Simulation summary

Calculations on the reaction Si-O + CH3OH → Si-OCH3 + H-O of one molecule with one Si-O bond in organosilica glass (SiCOH) with equimolar CH3 and Si (model composition Si$_{22}$C$_{22}$O$_{33}$H$_{66}$) (transition state for one representative 1.62 Å bond, attacked Si coordinated to 3 O and 1 C, leaving O coordinated to 2 Si at 132° to that bond) with r2SCAN+rVV10 (remark: the glass is a bond-switching model) yield a partial charge of the attacked silicon from Bader analysis of 3.16 e, a net Bader charge on the departing O of -1.55 e, a q$_{Bader}$(O of the molecule) of -1.34 e and a q$_{Bader}$(transferred H) of 0.65 e.